Simulation summary

* gas-phase dissociative electron attachment e⁻ + BMe3(PH3) → BMe2(PH3)⁻ + CH3: CCSD(T)//ωB97X-D3(BJ) (remark: not checked against measurements) thermochemical onset at 0 K 3.13 eV